We ran HSE06@PBE on ordered In0.5Al0.5Sb (R3m, rhombohedral) (+1.5% biaxial strain in the (0001) plane) and found that its calculated smallest valence-to-conduction band gap at the same k-point is 0.932 eV.

We ran r²SCAN on KLaNbRuO6 (F-43m, cubic) and found that its calculated band gap E_g is 0.00 eV.

When ordered Si0.125Ge0.875 (P-43m, cubic) (+1.6% biaxial strain in the (111) plane) is calculated with Tersoff (force field) (remark: without LO-TO splitting), the highest Γ-point phonon frequency is 405 cm^-1.

When AgNbO3 (R3c) is calculated with GGA-PBEsol, the mean high-frequency relative permittivity is 7.254 and the direction-averaged n(0) is 2.693.

When KNaO (F-43m) is calculated with GGA-PBEsol, the calculated smallest valence-to-conduction band gap at the same k-point is 2.112 eV.

When SnSi2O6 (C2) (+1% uniaxial strain along [100]) is calculated with GGA-PBE, the V/N is 15.0 Å3/atom.

We ran GGA-PBE on Ho2Ni2In (P4/mbm) and found that its V/N is 19.7 Å3/atom.

When ordered PbS0.125Se0.625Te0.25 (Pm, monoclinic) is calculated with DFT-LDA (remark: doubtful: the gap is so narrow that the bands may be inverted), the hole conductivity effective mass (directional harmonic mean) is 0.166 mₑ.